First-principles data

With PET-OMAD-S (machine-learned potential), we obtain for Ca3Cd2 [Immm] a Voigt–Reuss–Hill shear modulus of 8.46 GPa, a polycrystalline Young's modulus (Hill) of 23.11 GPa, a Poisson's ratio (Voigt–Reuss–Hill average) of 0.366, a polycrystalline P-wave velocity of 3.260 km/s, a polycrystalline transverse sound velocity of 1.498 km/s and a Debye temperature from elastic constants of 161.0 K.